Q: What does DFT (LDA) give for triclinic Y$_{2}$Se$_{2}$S [P$\bar{1}$, triclinic]?
A: The directionally averaged hole effective mass (harmonic mean) is 0.493 m0.